Compound & System & Functional & Remark & ⁷¹Ga QCC (C_Q) [MHz] \\
\hline
low-density amorphous structure of InGaZnO4 at 5.53 grams per cubic centimetre & Ga atom (bonded to 4 O at 1.83 to 1.93 Å), non-defective cell, melt-quench realization 4 & LAK on r²SCAN geometries & such values missed their lab check; a learned potential made the glass & 20.5 \\